First-principles data

According to r2SCAN+rVV10, Pt cluster with 2 atoms on Ag(111) (lowest flat-lying form) has a shortest Pt-Pt bond length in the cluster of 2.54 Å, a distance to the nearest surface Ag atom of 2.62 Å, a q_B(cluster) of -0.67 e, a cluster net spin magnetic moment from Hirshfeld analysis of 0.4 Bohr magnetons and an E_adh, frozen free-cluster reference (positive = bound) of 5.56 eV.
At the DFT (PBEsol) level, Pt cluster with 5 atoms on Ti(0001) (lowest flat-lying form) (remark: the program warned about an electronic state; the slab's magnetism may be an artefact) shows a shortest Pt-Pt bond length in the cluster of 2.64 Å, a distance to the nearest surface Ti atom of 2.37 Å, a cluster net spin magnetic moment from Hirshfeld analysis of 0.0 Bohr magnetons and an E_adh, frozen free-cluster reference (positive = bound) of 28.24 eV.
At the r2SCAN+rVV10 level, 2-atom platinum cluster on the (111) surface of platinum (lowest heaped or upright form) (remark: the program warned about an electronic state) shows a shortest Pt-Pt bond length in the cluster of 2.30 Å, a distance to the nearest surface Pt atom of 2.53 Å, a q_B(cluster) of -0.07 e, a cluster net spin magnetic moment from Hirshfeld analysis of 0.6 Bohr magnetons and an E_adh, frozen free-cluster reference (positive = bound) of 3.98 eV.
At the r2SCAN+rVV10 level, Pt cluster with 6 atoms on Cu(111) (lowest flat-lying form) shows a shortest Pt-Pt bond length in the cluster of 2.58 Å, a distance to the nearest surface Cu atom of 2.47 Å, a q_B(cluster) of -1.60 e, a cluster net spin magnetic moment from Hirshfeld analysis of 0.6 Bohr magnetons and an E_adh, frozen free-cluster reference (positive = bound) of 14.10 eV.